Computed values

Within r²SCAN+rVV10, Na3ScCl6 [P21/c] is found to have a depth of the self-trapped hole's level of 2.69 eV and a hole self-trapping energy of 1.045 eV.